ordered Sn₀.₅Ge₀.₅F₄ in C2/m, no. 12, (100) facet by r²SCAN+rVV10 => semi-local DFT ionization potential (IP) 10.89 eV, electron affinity at the semilocal level 6.02 eV
Hf10 K1 La6 S20 Se6 in C2/m, no. 12, (001) facet by r²SCAN => electron work function 2.9 eV